DFT results

* amorphous Al2O3 with 7.2 F per nm², I atom (bonded to Si) of intact adsorbed SiH2I2, coverage 0.90 per nm²: r²SCAN on r²SCAN+rVV10 geometries (remark: one small patch, and a learned potential made the glass; the surface is metastable, as it has a lower form) Bader effective charge of iodine in the ground state -0.51 e, Bader charge on core-ionised I, counting the hole's positive charge 0.15 e, increase in the adsorbate's Bader electron population with the core hole (an overestimate of the charge transfer) 0.08
* reaction of Si(CH3)(OH)3 with H2O to form Si(OH)4 and CH4 in the gas phase: transition-state theory with Eckart tunneling on PW6B95-D3(BJ)//ωB97X-D3(BJ) (remark: the same calculation in ωB97M-V missed its lab check on rates) decadic logarithm of the reaction rate constant in cm³ per molecule per second at 100 °C in the high-pressure limit -36.6, decadic logarithm of the reaction rate constant in cm³ per molecule per second at 200 °C in the high-pressure limit -32.2, decadic logarithm of the reaction rate constant in cm³ per molecule per second at 300 °C in the high-pressure limit -29.2, decadic logarithm of the reaction rate constant in cm³ per molecule per second at 400 °C in the high-pressure limit -27.1
* rutile TiO2 in P4_2/mnm, tetragonal, Co-on-Ti substitution (CoTi), charge +2, spin 3/2, about Cs symmetry, nucleus: Ti with 6 O at 1.82 to 2.17 Å, 2.17 Å from the atom with the most spin: PBEsol on HSE06 geometries (remark: hardly checked against measurements for such a metal; a lower, rearranged state exists) ⁴⁷Ti isotropic hyperfine coupling constant 1.07 MHz, dipolar hyperfine constant T for ⁴⁷Ti (A∥ = a_iso + 2T) -0.07 MHz
* amorphous In-Ga-Zn oxide (In:Ga:Zn = 2:3:1), Ga atom (bonded to 4 O; 2.70 Å from the defect) at interstitial H (charge -1; as a hydroxyl; nearest metals Zn at 2.4 Å, In at 2.5 Å, In at 2.5 Å, Ga at 2.7 Å and Ga at 2.7 Å): DFT (r2SCAN) (remark: not checked against measurements; a learned potential made the glass; metals trap two of the electrons, and in HSE06 such forms are almost never as stable as charge +1; without the cell's charged background, about 0.2 eV higher per unit of positive charge; with the core hole its sign may differ) ΔEB(Ga 1s, initial state) with respect to the pristine-film Ga average -0.26 eV, Ga 1s binding energy shift in the initial-state approximation, relative to the same atom without the defect -0.18 eV
* Al–N bond cleavage in Al(NH2)2(NH3)-NHAl(NH2)2(NH3) (a cluster model of AlN) by F⁻ in aqueous solution, 3 extra explicit H2O, [etchant] = 1 M, incoming ligand coordinates to the metal first: ωB97M-V/SMD//B3LYP-D4 (remark: this method missed its lab check; includes the metal's uptake of water; the metal may hold too few waters; forms with a further bridge, which can be much lower, were left out) Gibbs free energy of the reactant complex relative to the separated reactants at 25 °C -124.4 kJ/mol, Gibbs energy of activation Δ‡G for TS1 measured from the isolated reactants (formation of the Al-F bond, 25 °C) -61.1 kJ/mol, G_rel of the 1st intermediate (intact bond, new metal-bound group other than H2O, T = 25 °C, referenced to separated reactants) -122.7 kJ/mol, Gibbs free energy change from the isolated reactants to the second transition state (hydrogen transfer) at 25 °C -86.7 kJ/mol, ΔG(separated reactants → Int2) at 25 °C, with the bond still intact and a new ligand other than water on the metal -104.1 kJ/mol, free energy at 25 °C of the third activated complex (cleavage of the Al-N bond) with the separated reactants taken as zero -80.0 kJ/mol
* Mg3CdTe4 in P-43m, cubic, K-on-Cd substitution (KCd), alloy with ordered site occupancies: DD-RSH-CAM (remark: not converged with the cell's size; a lower state may be missing; this method missed its lab check on levels) zero-phonon energy for electron capture at a centre of charge 0 2.54 eV, relaxation energy for electron capture in charge state 0 0.33 eV, average phonon energy for electron capture in charge state 0 23 meV, classical barrier for electron capture by multiphonon emission at a center of charge 0 3.69 eV, vertical emission energy for radiative electron capture by the 0 state 2.21 eV, PL FWHM (300 K, electron capture, initial charge 0) 0.32 eV
* m-HfO2, Ti-Ba pair (TiHf–BaHf), charge -1, spin 1/2, about C1 symmetry, nucleus: Ti with 6 O at 1.85 to 2.18 Å, part of the defect, 2.97 Å from the atom with the most spin: hybrid DFT (HSE06) (remark: transition-metal guests' couplings missed their lab check; this charge is never the stable one) smallest-magnitude principal value of the ⁴⁷Ti hyperfine tensor 2.03 MHz, principal value of A(⁴⁷Ti) with the second-largest magnitude 2.51 MHz, ⁴⁷Ti principal hyperfine coupling constant (largest in magnitude) 3.05 MHz, core correction A1c to the isotropic ⁴⁷Ti HFCC -0.36 MHz
* rhenium-doped 2H-MoS2 (P63/mmc) at a doping level of 3.7×10²⁰ atoms/cm³ (2% Mo-site substitution), neutral dopants periodically arranged in the layered bulk, cell fixed to the undoped r2SCAN+rVV10 one, spin-orbit interaction omitted: TASK on r²SCAN+rVV10 geometries (remark: not checked against measurements; its carriers are neither clearly free nor bound) calculated mean height above the valence band edge of the majority-spin impurity band in the forbidden gap 1.13 eV, calculated E_min − E_VBM for the majority-spin impurity band in the gap 1.04 eV, calculated top of the spin-up (majority) in-gap impurity band, referenced to the valence band top 1.22 eV, in-gap impurity band filling (majority spin) 58 %, Re contribution to the majority-spin impurity band in the band gap 20 %, weight of the majority-spin in-gap impurity band on the neighbors of Re 5 %
* the reaction TiF2* → TiF* + F* on Al-terminated Al3Ti(110) precovered with 10.7 C per nm², 1.4 nm² cell: rev-vdW-DF2 (remark: this method missed its lab check on clean surfaces' barriers; the surface itself rearranges; the layer rearranges into a lower form than its reference; an adsorbed state may be short-lived; the layer has a lower arrangement that the search missed; the saddle has no imaginary mode on a rigid slab; counts from the reactant's rearranged layer; the top may be too high, as its layer is in a higher form than the reactant's; may include a further rebuilding of the surface; the saddle is mainly another motion than the bond's breaking) reaction barrier measured from the adsorbed reactant 0.68 eV
* MFM capacitor at V = 0 (film: Pca21 Hf0.5Zr0.5O2 (001), both electrodes: TaC (111) with Ta termination), 8 cation planes thick, ordered alloy, rock-salt TaC strained to fit the film, abrupt single-domain model, polarization counted from cubic fluorite, polarized from bottom to top, with one O moved from the film's outermost layer into the electrode at the top interface, one per 79 Å², neutral cell: spin-polarized r²SCAN+rVV10 on geometries relaxed without spin (remark: the same calculation in r2SCAN+rVV10 missed its lab check; an electrode reconstructed; the defect may be spread over several sites) energy cost of moving the O atom from the film into the electrode 2.69 eV
* amorphous HfO2 on monolayer MoS2, O atom (bonded to 3 Hf at 2.03 to 2.19 Å; 4.4 Å from the defect's centre; 6.6 Å into the amorphous HfO2 from the interface) at an O vacancy (charge +2; 5.1 Å into the amorphous HfO2 from the interface) in a stack: r²SCAN ΔSCF on HSE06+D3(BJ) geometries (remark: atoms' shifts narrowly missed their lab check; one small model of the interface; includes a wider rearrangement of the stack) oxygen 1s binding energy minus its average over the interior of the amorphous HfO2 lacking the defect 0.41 eV
* bimolecular gas-phase exchange BBr2CH2CH3 + Zn(C2H5)2 → BBr(CH2CH3)2 + Zn(C2H5)Br: transition-state theory with Eckart tunneling on r²SCAN-D4//ωB97X-D3(BJ) (remark: not checked against measurements; overstated, as the saddle lies below the reactants) decadic logarithm of the reaction rate constant in cm³ per molecule per second at 100 °C in the high-pressure limit -16.1, decadic logarithm of the reaction rate constant in cm³ per molecule per second at 200 °C in the high-pressure limit -16.2, decadic logarithm of the reaction rate constant in cm³ per molecule per second at 300 °C in the high-pressure limit -16.2, decadic logarithm of the reaction rate constant in cm³ per molecule per second at 400 °C in the high-pressure limit -16.2
* ZrSiO4 in I4_1/amd, tetragonal, vacancy-N pair (VO–NO), most favourable atomic arrangement for each defect charge: hybrid DFT (HSE06) (remark: the spin is unsure; the pair may not be bound; not checked against measurements) P_min (q = -3, EF at VBM), lowest principal value of the elastic dipole tensor Pij (P > 0 for expansion) 6.2 eV, P2 (principal elastic dipole components ordered P1 ≤ P2 ≤ P3, positive = expansive), q = -3, EF = E_VBM 7.4 eV, largest elastic dipole eigenvalue at charge -3, Fermi energy at the valence-band maximum (positive if the lattice expands) 18.1 eV
* diffusion of the interstitial N in bulk RhAl: RPBE (remark: the same calculation in r2SCAN missed its lab check) activation barrier for migration 0.15 eV
* Ca-substituted InAs (F-43m, 3.12% Ca occupancy on the In site, 5.6×10²⁰ cm⁻³), periodically repeated neutral impurity, at the pure host's r2SCAN+rVV10 lattice constants, SOC not included: HSE06 on r²SCAN geometries (remark: not checked against measurements) no. of itinerant holes per dopant atom 1, calculated intrinsic band gap of the host material 0.381 eV
* bare (110)-oriented tantalum surface, C atom (in CO; bonded to O, and to 3 Ta of the surface) of reacted CO2 (split into CO (on Ta) and O (on Ta)), at a coverage of 0.81/nm²: RPBE ΔSCF on r²SCAN+rVV10 geometries (remark: other products may be lower) C 1s core-level binding energy relative to EF (calibrated against one experimental peak) 283.91 eV
* wurtzite CdS in P6_3mc, hexagonal, Mn-on-Cd substitution (MnCd), Δμi = 0 for all elements, relative to the elemental phases: r²SCAN+rVV10 with HSE06 band edges (remark: not checked against measurements) defect formation energy with EF halfway between the VBM and CBM -0.66 eV, defect charge state q (EF at midgap) 0.00 e
* non-crystalline Ga-Zn oxide of metal composition Ga:Zn = 2:1, 11 non-hydroxyl O atoms (those within 4 Å of the defect) at interstitial H (charge +1; as a hydroxyl; nearest metals Ga at 2.4 Å, Zn at 2.5 Å, Zn at 2.6 Å, Ga at 2.7 Å and Ga at 3.0 Å): DFT (r2SCAN) (remark: not checked against measurements; a learned potential made the glass; includes a lasting rearrangement of the glass; without the cell's charged background, about 0.2 eV higher per unit of positive charge) initial-state ⟨EB(defect) − EB(no defect)⟩ for the O 1s level of the same atoms -0.05 eV
* a-In2O3, In atom (with a share of the trapped electrons; neighbours O at 2.12, 2.13 and 2.14 Å; nearest metal In at 2.88 Å; 1.76 Å from the defect) at an O vacancy (charge 0; the missing O was bonded to 3 In; nearest metals In at 1.8 Å, In at 2.0 Å, In at 2.6 Å, In at 3.5 Å and In at 3.8 Å): HSE06 ΔSCF on r²SCAN geometries (remark: not checked against measurements; a learned potential made the glass; the structure isn't a minimum in HSE06) In 3d core-level shift (CLS) from the mean In binding energy in the pristine film -0.20 eV
* acidic Ge–Si hydrolysis (cluster: GeH(OH)2-SiH3, model for: SiGe, etchant: aq. H3O⁺), dissociative mechanism, 3 additional explicit waters, etchant concentration 1 mol/L: ωB97M-V/SMD//B3LYP-D4 (remark: this method missed its lab check; probably too high, as the hydronium must stay beside the bond; ωB97M-V's barriers for Ge and SiGe are far above those from measured etch rates) Δ‡G at 25 °C (greatest increase from the reactants or any preceding local minimum) 211.1 kJ/mol, common logarithm of the transition-state theory (TST) rate per bond per second in 1 molar etchant at 25 °C -24.2, log10 of the bimolecular Eyring rate constant per bond (L mol⁻¹ s⁻¹, 25 °C, dilute limit) -24.2
* bare Ge(100) in the p(2×2) buckled-dimer reconstruction, surface Ge atom (bonded to 3 Ge, and to W of the adsorbate; 0.4 Å below the adsorbate-free surface's top heavy atom; one of 2 alike) beside the adsorbed product of the step WF5* → WF4* + F* (earlier: WF6 dissociates at its bond to F), at a coverage of 0.78/nm²: r²SCAN ΔSCF on r²SCAN+rVV10 geometries (remark: its lab check passed, but had no case like this; a 3p hole stands in for the 3d one; the product may have lower forms) ΔBE_initial(Ge 3d5/2) vs. substrate peak -0.24 eV
* bare (111)-oriented iridium surface, Cl atom (bonded to Si) of intact adsorbed SiCl2, at a coverage of 0.98/nm²: r²SCAN+rVV10 (remark: at best metastable, as a reacted form is lower) chlorine–silicon bond length 2.04 Å, height along the surface normal, measured from the adsorbate-free slab's topmost heavy atom 3.6 Å
* ZB GaAs, Pd-on-Ga substitution (PdGa), net magnetization 3 μB (q = 0), 2 μB (q = -1): r²SCAN + one-dimensional multiphonon theory with HSE06 coupling (remark: the spin is unsure; from an extrapolated curve; other routes probably dominate; such values missed their lab check badly, and real capture can be far faster) direct multiphonon electron capture cross-section at 300 K, charge state 0 3.8e-20 cm², direct multiphonon hole capture cross-section at 300 K, charge state -1 2e-16 cm²
* scission of surface-bound Mo(C6H6)2 into surface-bound Mo(C6H6) and C6H6 on Mo(110) predosed with O to 11.4 atoms/nm², surface cell area 1.75 nm²: optB88-vdW//rev-vdW-DF2 (remark: the same calculation in rev-vdW-DF2 missed its lab check on clean surfaces' barriers; the layer has a lower arrangement that the search missed; the path may rise further; only an estimate, as no saddle converged) transition-state energy relative to the gas-phase reactant -1.46 eV
* [Mn(H2O)6]^3+ + C2H3O2^- <=> [Mn(C2H3O2)(H2O)5]^2+ + H2O (aqueous), ligand, in any protonation state: acetate: LC-ωPBE-D3(BJ)/SMD//B3LYP-D4 with no outer waters (remark: the same calculation in ωB97M-V/SMD missed its lab check; the method's mean absolute error on like measurements is 10.4 log units) log10 of the complex formation constant at 25 °C 19.1
* InGaZnO4, O primary knock-on atom (PKA), layered, Ga/Zn-ordered structure, axes b < a < c, bonded to 3 In and 1 Zn, 182-atom cell at 0 K, kicked along [0.04 1 0.49], 31° from pointing at a bonded neighbour, on a line that passes 1.1 Å from the O atom 2.6 Å ahead: r²SCAN molecular dynamics (remark: not checked against measurements) E_stored (relaxed defects, E_PKA = 20.6 eV) 5.98 eV
* non-crystalline In-Ga oxide of metal composition In:Ga = 1:2, O atom (bonded to 2 In and 1 Ga at 1.85 to 2.05 Å), sample 3, generated by quenching, no defect introduced: HSE06 on r²SCAN geometries (remark: such values missed their lab check; a learned potential made the glass) C_Q (e²qQ/h) of ¹⁷O 2.79 MHz
* single Ti atom adsorbed at an A-type, square-microfaceted step of Rh(111): transition-state theory on r²SCAN+rVV10 with PBEsol's prefactor (remark: this method missed its lab check on barriers; the slab's magnetism may be an artefact) k_hop,down per path (T = 25 °C) 1.1 s⁻¹, k_hop,down per path (T = 100 °C) 340 s⁻¹, k_hop,down per path (T = 250 °C) 230000 s⁻¹, k_hop,down per path (T = 400 °C) 8.6e+06 s⁻¹
* reaction Ni(iPr-dad)2(g) + 24 H2O(g) → Ni(s) + 12 CO2(g) + 4 HCN(g) + 38 H2(g), iPr-dad: 1,4-diisopropyl-1,4-diazabutadiene: RPBE//rev-vdW-DF2 (remark: this method missed its lab check, putting depositions too far uphill) ZPE-uncorrected reaction energy (electronic energies only) 17.53 eV, ΔG at 200 °C with each gas at 1 bar -6.31 eV, ΔG at 300 °C with each gas at 1 bar -9.76 eV, ΔG at 400 °C with each gas at 1 bar -13.30 eV
* PtSe2/Al2Se3 heterobilayer with polar α-In2Se3-type Al2Se3, (1×1) on (1×1), polar sheet strained to be commensurate, on flipping its out-of-plane polarisation from away to towards PtSe2: optB86b-vdW (remark: not checked against measurements; sensitive to the choice of valence shells) area-normalised change in total energy 0.77 meV/Å^2
* SiO2/Si0.5Ge0.5(001) strained to Si, interstitial H (charge +1; 1.8 Å into the Si0.5Ge0.5 from the interface; nearest its centre are H at 0.0 Å, Si at 1.7 Å and Si at 1.7 Å) in a stack: PBEsol on HSE06 geometries (remark: atoms' shifts narrowly missed their lab check; one small model of the interface; the alloy is an ordered stand-in; includes a wider rearrangement of the stack) initial-state Ge 2p binding energy shift due to the defect, for a single atom 3.3 Å from the defect centre 0.44 eV, initial-state Si 2p binding energy shift due to the defect, for a single atom 3.3 Å from the defect centre 0.44 eV, initial-state Ge 2p binding energy shift due to the defect, for a single atom 3.4 Å from the defect centre 0.35 eV, initial-state Si 2p binding energy shift due to the defect, for a single atom 3.4 Å from the defect centre 0.42 eV, initial-state Ge 2p binding energy shift due to the defect, for a single atom 3.5 Å from the defect centre 0.28 eV, initial-state Si 2p binding energy shift due to the defect, for a single atom 3.6 Å from the defect centre 0.57 eV
* hexagonal La2O3, N-Hf pair (NO–HfLa), charge +1, spin 1/2, on the O site with 6 La at a mean 2.73 Å, about C1 symmetry, nucleus: O with 1 Hf at 2.12 Å and 3 La at 2.47 to 2.58 Å, 2.63 Å from the atom with the most spin: r²SCAN on HSE06 geometries (remark: this charge is never the stable one) electric quadrupole interaction constant eQV_zz/h of O-17 -1.16 MHz, spin density integrated over the atom's Voronoi cell 0.083 electrons